DFT results

formula & symmetry & case & method & remark & result \\
\hline
Zr$_4$P & Pm-3m & - & HSE & - & mean density of states in a window of roughly ±0.2 eV centred on E$_F$ 0.866 states/eV per atom \\
Ta$_2$Pd$_4$Ag$_3$ & C2/m & - & GGA-PBEsol & - & mean density of states in a window of roughly ±0.2 eV centred on E$_F$ 0.327 states/eV per atom \\
WTiS$_2$Se$_2$ & P-6m2 & - & LDA & - & mean density of states in a window of roughly ±0.2 eV centred on E$_F$ 0.385 states/eV per atom \\
RhNiCu$_3$Al$_5$ & P4mm & -1% biaxial strain in the (100) plane & WC & - & mean density of states in a window of roughly ±0.2 eV centred on E$_F$ 0.300 states/eV per atom \\
HfPd$_2$In & P4/mmm & - & AM05 & - & mean density of states in a window of roughly ±0.2 eV centred on E$_F$ 0.565 states/eV per atom \\
MgAu$_2$Ga & Fm-3m & +0.8% biaxial strain in the (001) plane & r²SCAN & - & mean density of states in a window of roughly ±0.2 eV centred on E$_F$ 0.267 states/eV per atom; mean carrier speed at the Fermi energy 11.87 10⁵ m/s \\
NbMoS$_2$Se$_2$ & R3m & at 3 GPa & HSE & - & mean density of states in a window of roughly ±0.2 eV centred on E$_F$ 0.312 states/eV per atom \\
Ti$_2$Te & Cmcm & - & GGA-PBEsol & - & mean density of states in a window of roughly ±0.2 eV centred on E$_F$ 0.867 states/eV per atom \\
URuIn$_5$ & P4/mmm & - & GGA-PBEsol & not the ground state & mean density of states in a window of roughly ±0.2 eV centred on E$_F$ 1.188 states/eV per atom; spin polarization near E$_F$ 52.23 %; Hill shear modulus 49.47 GPa; Young's modulus (Voigt–Reuss–Hill average) 126.0 GPa; elastic constant C$_{11}$ 160.4 GPa; elastic constant C$_{12}$ 43.41 GPa \\
Hf$_2$TlC & P6$_3$/mmc & - & HSE12s & - & mean density of states in a window of roughly ±0.2 eV centred on E$_F$ 0.180 states/eV per atom \\
PtNb$_2$S$_6$ & C2/m & at 3 GPa & TM & - & mean density of states in a window of roughly ±0.2 eV centred on E$_F$ 0.149 states/eV per atom \\
V$_2$CO & P6$_3$/mmc & +1.2% shear strain between [0001] and [1-100] & MS-B86bl & - & mean density of states in a window of roughly ±0.2 eV centred on E$_F$ 0.540 states/eV per atom \\
TiV$_2$Cr & Fm-3m & - & MS0 & - & mean density of states in a window of roughly ±0.2 eV centred on E$_F$ 1.661 states/eV per atom; mean carrier speed at the Fermi energy 3.393 10⁵ m/s \\
TiMo & Pmmn & - & MS1 & - & mean density of states in a window of roughly ±0.2 eV centred on E$_F$ 0.914 states/eV per atom \\
Fe$_3$Co$_3$Pd$_4$ & P3m1 & - & HSE12s & - & mean density of states in a window of roughly ±0.2 eV centred on E$_F$ 0.315 states/eV per atom; spin polarization near E$_F$ -31.51 %; largest local spin magnetic moment μ$_{spin}$ 3.583 Bohr magnetons \\
CoIn8 & P-62m & -0.75% biaxial strain in the (0001) plane & r²SCAN & - & mean density of states in a window of roughly ±0.2 eV centred on E$_F$ 0.438 states/eV per atom; mean biaxial stress (tension positive) -0.725 GPa \\
Ti$_2$ZrSe$_2$Te$_4$ & P3m1 & +1.6% biaxial strain in the (0001) plane, other dimensions held & MS-B86bl & - & mean density of states in a window of roughly ±0.2 eV centred on E$_F$ 0.523 states/eV per atom \\
TaRh$_2$B$_4$ & Immm & on the lattice of TaCo2B4 & r²SCAN & - & mean density of states in a window of roughly ±0.2 eV centred on E$_F$ 0.174 states/eV per atom; Hill shear modulus 255.2 GPa; Young's modulus (Voigt–Reuss–Hill average) 658.2 GPa; ν$_{VRH}$ 0.290; polycrystalline longitudinal sound velocity 8.397 km/s; polycrystalline transverse sound velocity 4.569 km/s \\
IrGe & Pnma & +1.8% shear strain between [100] and [001] & GGA-PBEsol & - & mean density of states in a window of roughly ±0.2 eV centred on E$_F$ 0.562 states/eV per atom; strain-induced change in total energy 1.237 meV per atom; τ$_{shear}$ 1.370 GPa \\
TaWMoS$_6$ & Cm & - & mBEEF & - & mean density of states in a window of roughly ±0.2 eV centred on E$_F$ 0.299 states/eV per atom \\
IrSn$_4$ & Ccce & -2% uniaxial strain along [001] & r²SCAN & doubtful & mean density of states in a window of roughly ±0.2 eV centred on E$_F$ 0.350 states/eV per atom; strain-induced change in total energy 3.589 meV per atom \\
YNi2P2 & P4/nmm & on the lattice of YIr2P2 & GGA-PBEsol & - & mean density of states in a window of roughly ±0.2 eV centred on E$_F$ 0.407 states/eV per atom \\
HfTi$_2$C$_2$ & P3m1 & at 10 GPa & GGA-PBEsol & - & mean density of states in a window of roughly ±0.2 eV centred on E$_F$ 0.327 states/eV per atom \\
Pd2AgCu2In & P-6m2 & at 16 GPa & HSE & - & mean density of states in a window of roughly ±0.2 eV centred on E$_F$ 0.244 states/eV per atom \\